Simulation summary

* a-HfO2 slab with 6.7 surface OH per nm², trimethylgallium adsorbed on a full inhibitor layer of (dimethylamino)trimethylsilane (bound by SiMe3(NMe2) + H* → SiC3H9* + C2H7N; 2.5 per nm²), less one molecule per cell,, supercell area 1.19 nm², p_gas = 10 Pa: transition-state theory on HSE06-D3(BJ)//r2SCAN+rVV10 (remark: not checked against measurements; one patch of a glass that a learned potential made; with estimated vibrations) log10 of the equilibrium fractional coverage by the intact molecule, ignoring reactions (250 °C) -4.3
* clean TiN(100), reaction [C4H9S]* + GaMe3 → Me* + [C4H9S]GaMe2 (GaMe3 = trimethylgallium) at a full inhibitor layer of butanethiol (bound by BuSH → C4H9S* + ½ H2; 5.6 per nm²), 1.78 nm² periodic slab model: rev-vdW-DF2//r2SCAN+rVV10 (remark: not checked against measurements; from a constrained structure, not a true saddle; the products lie above the transition state; the reference layer relaxed to a lower form; the top may be a constrained point on the way into the layer) transition-state energy (relative to the separated reactants) 1.77 eV
* a-SiO2 slab with 4.1 surface OH per nm², tetrakis(dimethylamido)hafnium adsorbed on a full inhibitor layer of octylphosphonic acid (bound by OctPO3H2 + OH* → PC8H18O3* + H2O; 4.1 per nm²), less one molecule per cell,, 1.45 nm² periodic slab model: HSE06-D3(BJ)//r2SCAN+rVV10 (remark: not checked against measurements; one patch of a glass that a learned potential made; the reference layer relaxed to a lower form; the slab has a lower form) molecular adsorption energy (negative if bound) -0.82 eV
* bare (0001) face of ruthenium, reaction Ru(EtCp)2 → C14H17Ru* + H* (by C-H scission; Ru(EtCp)2 = bis(ethylcyclopentadienyl)ruthenium) at a full inhibitor layer of 1-octanethiol (bound by OctSH → C8H17S* + ½ H2; 5.7 per nm²), 1.57 nm² periodic slab model: rev-vdW-DF2//r2SCAN+rVV10 (remark: not checked against measurements; from a constrained structure, not a true saddle; the inhibitors move aside, over an unknown barrier) transition-state energy (relative to the separated reactants) 8.58 eV, activation barrier (from the adsorbed state) 8.96 eV, shift of the transition-state energy by the inhibitor (inhibited less uninhibited surface, each at its best site) 10.42 eV